First-principles data

compound	space group	case	functional	remark	result
α-alumina	-	H_i–H_i complex, charge +2, C1 symmetry, local vibrational mode: the highest of 6, mainly a stretch of O-H	DFT (r2SCAN)	-	mode kinetic energy fraction on the second of the defect's two H atoms 0.93; modal KE fraction (O neighbour, 0.99 Å from defect H) 0.06; vibration angle from the c-axis for the other defect H atom 37 °
wurtzite GaN	P63mc	Mg on Ga's site next to interstitial H, charge 0, Cs symmetry, local vibrational mode: the 3rd highest of 4, a bend or wag of H across its bond to N	DFT (r2SCAN)	-	mode kinetic energy fraction on the defect H 0.96; inclination to the c axis of the motion of the hydrogen atom in the defect 88 °
4H-silicon carbide	No. 186	C_i, 4H polytype, charge +2, Cs symmetry, local vibrational mode: the highest of 2, mainly a stretch of C-C	DFT (r2SCAN)	-	squared amplitude of the mode's normalized mass-weighted eigenvector on one C atom 1.27 Å from the defect's C 0.50; mode kinetic energy fraction on the defect C 0.50; inclination to the c axis of the motion of the carbon atom in the defect 57 °
c-silicon	-	Zn_Si–O_i complex, charge 0, C2v symmetry, local vibrational mode: the only one	DFT (r2SCAN)	-	mode kinetic energy fraction on the defect O 0.78; greater of the fractional contributions to the mode kinetic energy from the 2 Si neighbours 1.73 Å away from the O of the defect 0.10; lower of the kinetic energy distribution (KED) fractions for the 2 silicon atoms 1.73 Å from the defect's oxygen 0.10; angular deviation from ⟨110⟩ of the motion of the oxygen atom in the defect 0 °
alpha-quartz silica	No. 154	Va_Si–H_i complex, charge -3, C1 symmetry, local vibrational mode: the 3rd highest of 3, a bend or wag of H across its bond to O, in a phonon gap	DFT (r2SCAN)	may depend on the cell's size and k-points	mode kinetic energy fraction on the defect H 0.81; modal KE fraction (O neighbour, 1.05 Å from defect H) 0.03; inclination to the c axis of the motion of the hydrogen atom in the defect 70 °
2H-MoS2	P63/mmc	O on S's site next to a vacancy of S, 2H polytype, at the measured lattice, charge 0, C3v symmetry, local vibrational mode: the 2nd highest of 2, 2-fold degenerate	DFT (r2SCAN)	may lie within the host's longitudinal optical band	mode kinetic energy fraction on the defect O 0.88; kinetic energy fraction of the mode localised on the largest contributor of the 3 Mo neighbours at 2.04 Å from the defect O 0.04; fraction of the mode's kinetic energy on a Mo atom 2.04 Å from the defect's O atom (2nd largest fraction among 3 such atoms) 0.04; 3rd largest fractional contribution to the mode kinetic energy among the 3 Mo neighbors 2.04 Å away from the O of the defect 0.04
IGZO	No. 10	Va_O–H_i complex, Ga and Zn ordered in rows, charge +1, Cs symmetry, local vibrational mode: the highest of 3, mainly a stretch of Ga-H	DFT (r2SCAN)	-	mode kinetic energy fraction on the defect H 0.97
β-gallium oxide	-	C_O–C_O complex, charge -2, at a 3-fold site of O, Ci but nearly C2h symmetry, local vibrational mode: the highest of 3, shared by the defect's C and C	DFT (r2SCAN)	-	fractional contribution of one of the defect's two carbon atoms to the kinetic energy of the mode 0.49; mode kinetic energy fraction on the second of the defect's two C atoms 0.49
β-silicon nitride	-	C_Si–Ti_Si complex, charge 0, Cs symmetry, local vibrational mode: the highest of 2, in a phonon gap	DFT (r2SCAN)	may lie within the host's longitudinal optical band	kinetic energy fraction of the mode localized on a Si atom near the defect 0.02
monoclinic hafnium oxide	-	B_i, charge +3, C1 symmetry, local vibrational mode: the highest of 3	DFT (r2SCAN)	the structure may be metastable in r2SCAN	mode kinetic energy fraction on the defect B 0.78; modal KE fraction (O neighbour, 1.43 Å from defect B) 0.15; modal KE fraction (O neighbour, 1.46 Å from defect B) 0.03
w-aluminum nitride	-	Va_N–H_i complex, charge 0, Cs symmetry, local vibrational mode: the highest of 3, an asymmetric Al-H-Al stretch	DFT (r2SCAN)	-	mode kinetic energy fraction on the defect H 0.98; inclination to the c axis of the motion of the hydrogen atom in the defect 90 °
monoclinic ZrO2	P21/c	interstitial C, charge +2, C1 symmetry, local vibrational mode: the 3rd highest of 3	DFT (r2SCAN)	may lie within the host's longitudinal optical band	modal KE fraction (O neighbour, 1.31 Å from defect C) 0.45; modal KE fraction (O neighbour, 1.32 Å from defect C) 0.40; mode kinetic energy fraction on the defect C 0.11
ordered Hf0.5Zr0.5O2	No. 7	H_i–O_i complex, polar orthorhombic phase, Hf and Zr in alternate (001) planes, charge -3, C1 symmetry, local vibrational mode: the 3rd highest of 4	DFT (r2SCAN)	-	mode kinetic energy fraction on the defect H 0.89; mode kinetic energy fraction on the defect O 0.03